Computed values

## InAl₂BiSb₂ in P4̄m2, no. 115
r2SCAN+rVV10 results
shear modulus G: 27 GPa
tensile modulus: 68 GPa

## Al₇BN₈ in P3m1, no. 156
DFT (r2SCAN) results
shear modulus G: 140 GPa
tensile modulus: 346 GPa

## Mo₈BS₁₆Br₃ in R3, no. 146
r2SCAN+rVV10 results
shear modulus G: 23 GPa
tensile modulus: 59 GPa

## MgCo(CO₃)₂ in R3̄, no. 148
r2SCAN+U results
shear modulus G: 66 GPa
tensile modulus: 169 GPa

## Be₂Ge₃O₈ in Pmn2₁, no. 31
DFT (r2SCAN) results
shear modulus G: 149 GPa
tensile modulus: 369 GPa

## Cs5NiO2(O2)2 in P-1
r2SCAN+U results
shear modulus G: 10 GPa
tensile modulus: 26 GPa

## cobalt monogermanide in Pnma, no. 62
DFT (r2SCAN) results
shear modulus G: 99 GPa
tensile modulus: 244 GPa

## HfTa₅C₃ in P31m, no. 157
DFT (r2SCAN) results
shear modulus G: 143 GPa
tensile modulus: 360 GPa

## SrThV₂O₆ in P2₁/m, no. 11
r2SCAN+U results
shear modulus G: 79 GPa
tensile modulus: 206 GPa

## Sc₂RhIr in P4/mmm, no. 123
DFT-PBEsol results
shear modulus G: 67 GPa
tensile modulus: 177 GPa

## Y₃BiN₂ in P6₃/mmc, no. 194
DFT (r2SCAN) results
shear modulus G: 59 GPa
tensile modulus: 151 GPa

## distrontium iridium tetroxide in P6̄2m, no. 189
DFT (r2SCAN) results
shear modulus G: 58 GPa
tensile modulus: 153 GPa